Computed values

bixbyite In2O3, Zn–Hf complex (Zn_In–Hf_In), charge +1, spin 1/2, on the In site with 6 O at a mean 2.19 Å and the In site with 6 O at a mean 2.19 Å, about C1 symmetry, nucleus: In with 6 O at 2.12 to 2.43 Å, 2.43 Å from the atom with the most spin / r2SCAN on HSE06 geometries (remark: a lower, rearranged state exists) / quadrupole coupling eQVzz/h of ¹¹⁵In: -103 MHz / net spin on the atom (in its Voronoi cell): -0.003 electrons
hexagonal GaN, vacancy–In complex (V_Ga–In_Ga), charge -2, spin 1/2, about Cs symmetry, nucleus: In with 4 N at 2.07 to 2.17 Å, part of the defect, 2.07 Å from the atom with the most spin / hybrid DFT (HSE06) / quadrupole coupling eQVzz/h of ¹¹⁵In: 205 MHz / field-gradient asymmetry η: 0.02 / net spin on the atom (in its Voronoi cell): -0.005 electrons / net s spin on the atom (in its PAW sphere): -0.006 electrons / net p spin on the atom (in its PAW sphere): -0.010 electrons / net d spin on the atom (in its PAW sphere): 0.007 electrons
InGaZnO4 (P2/m), W on In's site next to a vacancy of In, Ga and Zn ordered in rows, charge -1, spin 1/2, on the In site with 6 O at a mean 2.19 Å and the In site with 6 O at a mean 2.19 Å, about C1 symmetry, nucleus: In with 6 O at 2.15 to 2.25 Å, 3.35 Å from the atom with the most spin / r2SCAN on HSE06 geometries (remark: sensitive to the k-mesh) / quadrupole coupling eQVzz/h of ¹¹⁵In: 145 MHz / net spin on the atom (in its Voronoi cell): 0.018 electrons
monoclinic HfO2 (P21/c), In on Hf's site next to S on O's site, charge 0, spin 1/2, on the O site with 3 Hf at a mean 2.08 Å, about C1 symmetry, nucleus: In with 5 O at 2.07 to 2.38 Å and 1 S at 2.36 Å, part of the defect, 2.36 Å from the atom with the most spin / PBEsol on HSE06 geometries (remark: this charge is never the stable one) / quadrupole coupling eQVzz/h of ¹¹⁵In: -247 MHz / net spin on the atom (in its Voronoi cell): 0.012 electrons